Simulation summary

amorphous InGaO_x (In/Ga = 2/1), In atom (bonded to 5 O at 2.05 to 2.31 Å), non-defective cell, melt-quench realization 3
functional: r2SCAN with semicore states
remark: such values missed their lab check, which had only other elements; a learned potential made the glass
¹¹⁵In C_Q: 134 MHz

amorphous In-Zn oxide (In:Zn = 2:1), In atom (bonded to 6 O at 2.05 to 2.38 Å), defect-free, quenched sample 3
functional: LAK on r2SCAN geometries
remark: such values missed their lab check, which had only other elements; a learned potential made the glass
¹¹⁵In C_Q: 200 MHz